Within DFT (r2SCAN), the (110) surface of Ba3Ge5 (Cmcm) (ending in Ge over Ge and 2 Ba) is found to have a work function of 2.68 eV.

Within DFT (r2SCAN), the Nb2CrB2 (201) surface (P4/mbm, No. 127) (terminated by B over Nb) is found to have a work function of 4.35 eV.

the AlZr4N3 (10-11) surface (P6_3/mmc, No. 194) (terminated by Zr over N (out of ZrN), Al (out of AlZr), Zr, Zr, Zr, N, N, ZrN, AlZr, N and Zr) was studied in DFT (r2SCAN), where its work function equals 2.99 eV.

Within DFT (r2SCAN), the Au2InSn (011) surface (Pmmn, No. 59) (terminated by In over 2 Au) is found to have a work function of 4.57 eV.

Within DFT (r2SCAN), the TaCoB2 (101) surface (Pnma, No. 62) (terminated by 2 Co over 2 B) is found to have a work function of 4.41 eV.

Within DFT (r2SCAN), the (001) surface of Ca5Mg4Rh4 (I4/m) (ending in Ca5Mg4Rh4 over Ca5Mg4Rh4) is found to have a work function of 3.11 eV.

Within DFT (r2SCAN), the Ni2In-type Zr2Al (0001) surface (terminated by a half-occupied layer of Zr over ZrAl) is found to have a work function of 3.10 eV.

The (10-14) surface of Sc2BiSe (R-3m) (ending in Sc over BiSe) was studied in DFT (r2SCAN), where its work function equals 3.54 eV.